Calculated properties

We ran DFT-r2SCAN on Hf3RuOs2 in P4/mmm and found that its V/N is 16.9 Å^3/atom.
When Li4MgZr15N20 in P4/m is calculated with DFT-r2SCAN, the V/N is 11.5 Å^3/atom.